Calculated properties

r²SCAN+rVV10 gives chalcopyrite zinc germanium arsenide an average effective mass of the heavier carrier of 0.30 m₀.

r²SCAN gives PbS<sub>2</sub>Sr [I4<sub>1</sub>/amd] an average effective mass of the heavier carrier of 0.37 m₀.

r²SCAN predicts that MgS<sub>2</sub>Tl<sub>2</sub> [P-3m1] has an average effective mass of the heavier carrier of 0.45 m₀.

r²SCAN+rVV10 predicts that Br<sub>2</sub>CsGeI [Cmcm] has an average effective mass of the heavier carrier of 0.13 m₀.

r²SCAN predicts that AsO<sub>8</sub>PSb<sub>2</sub> [Pm] has an average effective mass of the heavier carrier of 0.96 m₀ and a ratio of the larger to the smaller of the average electron and hole effective masses of 1.01.

r²SCAN+rVV10 gives Br<sub>2</sub>IRbSn [P4/mbm] an average effective mass of the heavier carrier of 0.13 m₀.

r²SCAN predicts that AuBa<sub>2</sub>O<sub>3</sub> [C2/m] has an average effective mass of the heavier carrier of 0.58 m₀.

r²SCAN+rVV10 gives InGa2AsP2 [C2] an average effective mass of the heavier carrier of 0.43 m₀.

r²SCAN+rVV10 predicts that chalcopyrite zinc tin phosphide [I-42d] has an average effective mass of the heavier carrier of 0.40 m₀.

r²SCAN predicts that CaLiSb [Pnma] has an average effective mass of the heavier carrier of 0.51 m₀.

r²SCAN gives magnesium phosphide [P-3m1] an average effective mass of the heavier carrier of 0.43 m₀.

r²SCAN gives alpha-tellurium dioxide an average effective mass of the heavier carrier of 2.39 m₀ and a ratio of the larger to the smaller of the average electron and hole effective masses of 2.21.